{"formula": "CaLaNS", "sg": "R3m", "case": "absolute temperature 600 K", "xc": "r²SCAN", "Λ_median of heat-carrying phonons [nm]": 9.9, "median velocity of the phonons responsible for heat conduction [km/s]": 2.7, "τ_median of heat-conducting phonons [ps]": 3.4}
{"formula": "SrV4O9", "sg": "P4/n", "case": "absolute temperature 300 K", "xc": "r²SCAN+U", "Λ_median of heat-carrying phonons [nm]": 56, "median velocity of the phonons responsible for heat conduction [km/s]": 3.1, "τ_median of heat-conducting phonons [ps]": 15}
{"formula": "Sr3Ta2O8", "sg": "C2/c", "case": "absolute temperature 600 K", "xc": "r²SCAN", "Λ_median of heat-carrying phonons [nm]": 24, "median velocity of the phonons responsible for heat conduction [km/s]": 2.6, "τ_median of heat-conducting phonons [ps]": 7.3}
{"formula": "CrTeSe4", "sg": "C2/m", "case": "absolute temperature 600 K", "xc": "r²SCAN+rVV10", "Λ_median of heat-carrying phonons [nm]": 24, "median velocity of the phonons responsible for heat conduction [km/s]": 2.3, "τ_median of heat-conducting phonons [ps]": 8.8}
{"formula": "AuAl5S8", "sg": "F-43m", "case": "absolute temperature 600 K", "xc": "r²SCAN", "Λ_median of heat-carrying phonons [nm]": 3.0, "median velocity of the phonons responsible for heat conduction [km/s]": 2.6, "τ_median of heat-conducting phonons [ps]": 0.98}
{"formula": "calcium orthotellurate (Ca3TeO6)", "sg": "R-3", "case": "absolute temperature 300 K", "xc": "r²SCAN", "Λ_median of heat-carrying phonons [nm]": 62, "median velocity of the phonons responsible for heat conduction [km/s]": 3.3, "τ_median of heat-conducting phonons [ps]": 17}
{"formula": "CoInCr4Se8", "sg": "F-43m", "case": "at 600 K", "xc": "r²SCAN", "Λ_median of heat-carrying phonons [nm]": 14, "median velocity of the phonons responsible for heat conduction [km/s]": 2.2, "τ_median of heat-conducting phonons [ps]": 4.3}
{"formula": "Ba3AlO4", "sg": "Pnma", "case": "absolute temperature 300 K", "xc": "r²SCAN", "Λ_median of heat-carrying phonons [nm]": 26, "median velocity of the phonons responsible for heat conduction [km/s]": 2.2, "τ_median of heat-conducting phonons [ps]": 9.7}
{"formula": "Ag3Mg2PtO6", "sg": "C2/m", "case": "absolute temperature 600 K", "xc": "r²SCAN", "Λ_median of heat-carrying phonons [nm]": 46, "median velocity of the phonons responsible for heat conduction [km/s]": 2.9, "τ_median of heat-conducting phonons [ps]": 16}
{"formula": "monoclinic iron germanide", "case": "absolute temperature 300 K", "xc": "r²SCAN", "Λ_median of heat-carrying phonons [nm]": 11, "median velocity of the phonons responsible for heat conduction [km/s]": 2.4, "τ_median of heat-conducting phonons [ps]": 4.6}
{"formula": "CoSnS", "sg": "P21/c", "case": "at 300 K", "xc": "r²SCAN", "Λ_median of heat-carrying phonons [nm]": 150, "median velocity of the phonons responsible for heat conduction [km/s]": 3.2, "τ_median of heat-conducting phonons [ps]": 40}
{"formula": "Ag3TaSe2S2", "sg": "Cmm2", "case": "at 300 K", "xc": "r²SCAN+rVV10", "Λ_median of heat-carrying phonons [nm]": 43, "median velocity of the phonons responsible for heat conduction [km/s]": 1.4, "τ_median of heat-conducting phonons [ps]": 31}